Calculated properties

With DFT-HSE06, we obtain for Mg on Si's site next to Si on N's site in β-Si3N4 (P63/m) (on the N site with 3 Si neighbours at a mean 1.73 Å, net spin 1 μB at charge +2 and 0 μB at charge +1, in a metastable form at charge +2) (remark: such values missed their lab check) a lattice relaxation energy in charge state +2, starting from the relaxed structure of charge state +1 of 1.11 eV, a Huang–Rhys factor on the q = +2 potential energy surface, starting from the q = +1 structure of 18, a 1D effective phonon energy ħΩ, charge +2, +2/+1 CCD of 54 meV, a lattice relaxation energy in charge state +1, starting from the relaxed structure of charge state +2 of 1.24 eV, a Huang–Rhys factor on the q = +1 potential energy surface, starting from the q = +2 structure of 22 and a 1D effective phonon energy ħΩ, charge +1, +2/+1 CCD of 51 meV. With DFT-r2SCAN, we obtain for a carbon atom occupying an oxygen lattice site (C<sub>O</sub>) in HZO (Pc) (initially on an O site coordinated by 2 Hf + 2 Zr (mean bond 2.19 Å), after trapping an electron on an O site with 2 Hf + 2 Zr (mean bond 2.19 Å), magnetic moment 0 μB for q = +4 and 1 μB for q = +3, q = +3 in its metastable geometry) (remark: it has rearranged away from the named sites; such values missed their lab check) a lattice relaxation energy in charge state +4, starting from the relaxed structure of charge state +3 of 1.22 eV, a Huang–Rhys factor on the q = +4 potential energy surface, starting from the q = +3 structure of 48, a 1D effective phonon energy ħΩ, charge +4, +4/+3 CCD of 21 meV and a 1D effective phonon energy ħΩ, charge +3, +4/+3 CCD of 20 meV. Calculations on a ruthenium atom occupying a titanium lattice site (Ru<sub>Ti</sub>) in rutile titanium dioxide (P4<sub>2</sub>/mnm) (spin state with total moment 3 μB for defect charge +1 and 2 μB for defect charge 0, metastable form of the defect at charge +1) with DD-r²SCAN (remark: depends on the cell's size; such values missed their lab check) yield a lattice relaxation energy in charge state +1, starting from the relaxed structure of charge state 0 of 0.83 eV, a Huang–Rhys factor on the q = +1 potential energy surface, starting from the q = 0 structure of 17, a 1D effective phonon energy ħΩ, charge +1, +1/0 CCD of 40 meV, a lattice relaxation energy in charge state 0, starting from the relaxed structure of charge state +1 of 0.84 eV, a Huang–Rhys factor on the q = 0 potential energy surface, starting from the q = +1 structure of 18 and a 1D effective phonon energy ħΩ, charge 0, +1/0 CCD of 39 meV. Calculations on N on O's site in rutile SnO2 (P42/mnm) (net spin 2 μB at charge +3 and 1 μB at charge +2) with DD-r²SCAN (remark: it has rearranged away from the named sites; one charge is never the lowest (negative U); such values missed their lab check) yield a lattice relaxation energy in charge state +3, starting from the relaxed structure of charge state +2 of 1.55 eV, a Huang–Rhys factor on the q = +3 potential energy surface, starting from the q = +2 structure of 44, a 1D effective phonon energy ħΩ, charge +3, +3/+2 CCD of 31 meV, a lattice relaxation energy in charge state +2, starting from the relaxed structure of charge state +3 of 1.72 eV, a Huang–Rhys factor on the q = +2 potential energy surface, starting from the q = +3 structure of 47 and a 1D effective phonon energy ħΩ, charge +2, +3/+2 CCD of 33 meV.